{"compound": "AgZnF3", "space_group": "Cmcm", "method": "r2SCAN with spin–orbit coupling", "magnitude of the valence-band spin splitting [meV]": 0.00, "linear-in-k valence-band spin-splitting parameter [eV Å]": 0.00, "spin splitting of the conduction band [meV]": 0.00, "spin-splitting parameter α of the conduction band [eV Å]": 0.00}
{"compound": "C₁₂H₁₁NO₃S₂", "space_group": "No. 2", "method": "r2SCAN with spin–orbit coupling", "magnitude of the valence-band spin splitting [meV]": 0.00, "linear-in-k valence-band spin-splitting parameter [eV Å]": 0.00, "spin splitting of the conduction band [meV]": 0.00, "spin-splitting parameter α of the conduction band [eV Å]": 0.00}
{"compound": "CuGa₂AsSe₂", "space_group": "No. 36", "method": "r2SCAN with spin–orbit coupling", "magnitude of the valence-band spin splitting [meV]": 16, "spin splitting of the conduction band [meV]": 4, "spin-splitting parameter α of the conduction band [eV Å]": 0.46}
{"compound": "C₆H₁₇AsN₂O₅", "space_group": "No. 2", "method": "r2SCAN with spin–orbit coupling", "magnitude of the valence-band spin splitting [meV]": 0.00, "linear-in-k valence-band spin-splitting parameter [eV Å]": 0.00, "spin splitting of the conduction band [meV]": 0.00, "spin-splitting parameter α of the conduction band [eV Å]": 0.00}